DFT results

We ran DFT (r2SCAN) on ilmenite-type TiMnO3 (start: r²SCAN) and found that its energy gap Eg of the r²SCAN calculation used as input to G₀W₀ is 2.06 eV.

We ran derived from DFT (r2SCAN) on BiSrBaSbO6 (R3) and found that its energy gap Eg of the r²SCAN calculation used as input to G₀W₀ is 2.59 eV.

We ran derived from DFT (r2SCAN) on Cd2Si2Sb3P (C2) and found that its energy gap Eg of the r²SCAN calculation used as input to G₀W₀ is 0.78 eV.

We ran derived from DFT (r2SCAN) on the actinium gallium oxide AcGaO3 (R-3c) and found that its energy gap Eg of the r²SCAN calculation used as input to G₀W₀ is 3.85 eV.

When Tl3S2 (Pm) is calculated with derived from DFT (r2SCAN), the energy gap Eg of the r²SCAN calculation used as input to G₀W₀ is 0.25 eV.

We ran derived from DFT (r2SCAN) on BaTa2O6 (P-31m) and found that its energy gap Eg of the r²SCAN calculation used as input to G₀W₀ is 4.88 eV.

We ran DFT (r2SCAN) on calcite-type FeBO3 (start: r²SCAN) and found that its energy gap Eg of the r²SCAN calculation used as input to G₀W₀ is 1.75 eV.